Within HSE, the Mg2Ir3Sb (10-10) surface (space group P-3m1) (t_film = 15.3 Å) (remark: doubtful: it includes the strain energy of another functional's geometry) is found to have a surface formation energy of 1.62 J/m^2.

the MgTi2Mo (110) surface (space group P4/mmm) (t_film = 9.1 Å) was studied in PET-OMAD-S (machine-learned potential), where its surface formation energy equals 1.69 J/m^2.

A freestanding sheet of tin(II) monofluorophosphate (space group P2_1/c) (thickness 1 layer) was studied in r²SCAN, where its IP equals 6.92 eV.

the CoAg3Cu2 (11-20) surface (space group P3m1) (t_film = 4.1 Å) was studied in HSE, where its net magnetization equals 0.35 Bohr magnetons per atom.

The (100) surface of TiPtAuCu (space group I-4m2) (11.7 Å film) was studied in MGGAC, where its work function Φ equals 4.90 eV.

Within MACE-MPA-0 (machine-learned potential), the Ta5RhPt4 (101) surface (space group P4/mmm) (t_film = 8.3 Å) is found to have a surface formation energy of 2.49 J/m^2.

Within MS-B86bl, Sc5SiS4 (space group I4/m) (remark: doubtful: it includes the strain energy of another functional's geometry) is found to have a formation energy of -1.64 eV/atom.

Within TM, a neutral Pb_Ta center in K3Ta2PbO9 (space group P-3m1) (30-atom supercell, referenced to the pure elements) (remark: doubtful: it includes the strain energy of another functional's geometry) is found to have a defect formation energy of 9.80 eV.

Within HSE12, the Mo4C3 (11-20) surface (space group R3m) (t_film = 6.0 Å) is found to have a calculated band gap Eg of 0.00 eV.

The (110) surface of MoFe2Al (space group Fm-3m) (4.1 Å film) was studied in GGA-PBEsol (remark: not the ground state), where its calculated band gap Eg equals 0.00 eV.

La5AuSn2 (space group Pbam) was studied in HSE, where its DOS near EF (about ±0.4 eV) equals 0.693 states/eV per atom.

Within GGA-PBEsol, a neutral V_K center in ordered K0.5Na0.5MgBi (space group P4mm) (24-atom supercell) is found to have a calculated largest eigenvalue gap in the neighborhood of the Fermi level of 0.262 eV and a calculated energy gap between occupied and unoccupied states of 0.000 eV.

A neutral V_Sr center (next to 4 Ba, 6 Ca and 2 Sr) in Ba3Sr3Ca8 (space group P-1) (28-atom supercell) was studied in r²SCAN, where its average outward relaxation of the first-neighbor shell around the defect equals -0.043 Å and its maximum displacement of a host atom from its unrelaxed position equals 0.492 Å.

Bi3Sb3Se4S2Te3 (space group P1) was studied in r²SCAN (remark: doubtful: it includes the strain energy of another functional's geometry), where its formation energy equals -0.25 eV/atom.

Within GGA-PBEsol, the CaRhGa3 (100) surface (space group I4mm) (t_film = 8.4 Å) is found to have a work function Φ of 3.56 eV.

Within PET-OMat-S (machine-learned potential), S substituting for P in Mg2Sn2PAs3 (space group C2) (1 in 4) is found to have a ΔE_sub of -0.69 eV.